N at the (20-21)[1-210] symmetric tilt grain boundary in hcp Ru, one solute atom per 0.72 nm² by DFT (PBEsol) (remark: the same calculation in r2SCAN missed its lab check) => solute trapping energy at the most stable trap site relative to an interstitial site in bulk Ru, negative if trapped -1.32 eV